Calculated properties

BiInRb2Br4Cl2 in #1; SOGGA11-X (remark: doubtful: it includes the strain energy of another functional's geometry); formation energy referenced to the R3 phases of Rb2InBiCl6 and Rb2InBiBr6: 1.314 meV/atom